Calculated properties

Formula, Space group, System, Method, Remark, Result
α-cristobalite SiO2(101) slab bearing 4.9 single silanols (≡Si-OH) per square nanometer of surface, -, "band of the symmetric N-C stretch of CH3 bonded to N (mixed with the rock of CH3 bonded to N; Si-N stretch of N bonded to two C and Si; the higher in wavenumber of 2 such; one mode per cell) at the reacting site after the step O-H* + SiMe2(NMe2)2 → O-SiMe(NMe2)2* + CH4, 1.6 nm² cell", rev-vdW-DF2, the product may have lower forms, mean internuclear distance r of the bonds taking part in the stretch 1.455 Å
zinc-blende indium phosphide, -, "C interstitial defect, charge +2", r2SCAN meta-GGA, -, nearest-neighbor C–P distance 1.59 Å; C–P stretching force constant for the nearest P atom 45.8 eV/Å²; nearest-neighbor C–In distance 2.25 Å; C–In stretching force constant for the nearest In atom 7.7 eV/Å²; C–In distance (2nd to 4th nearest In atoms) 3.24 Å; bond-stretching force constant between carbon and each of its 2nd to 4th closest indium atoms 0.0 eV/Å²
"fluorinated monoclinic HfO2(-111), with 18.3 F per nm²", -, "surface F atom (bonded to Hf; 0.5 Å below the adsorbate-free surface's top heavy atom) beside intact adsorbed ZnEt2, coverage 0.76 per nm²", PBEsol ΔSCF on r²SCAN+rVV10 geometries, "its lab check passed, but had no case like this; the surface is metastable, as it has a lower form; a bond of the surface opens", "F 1s core-level binding energy (CLBE, from the surface's pre-adsorption vacuum level, aligned to one measured peak) 691.01 eV"
diamond cubic Si, Fd-3m, "Pt on Si's site next to interstitial F, net spin 1 μB at charge 0 and 0 μB at charge -1, in a metastable form at charge -1", HISS, such values missed their lab check, "relaxation energy in charge state 0, from the equilibrium geometry of charge state -1 0.16 eV; electron–phonon coupling strength (Huang–Rhys factor) in charge state 0, from the geometry of charge state -1 8.5; effective phonon energy ħΩ in charge state 0, along the 0/-1 configuration coordinate 18 meV; relaxation energy in charge state -1, from the equilibrium geometry of charge state 0 0.14 eV; electron–phonon coupling strength (Huang–Rhys factor) in charge state -1, from the geometry of charge state 0 8.0; effective phonon energy ħΩ in charge state -1, along the 0/-1 configuration coordinate 17 meV"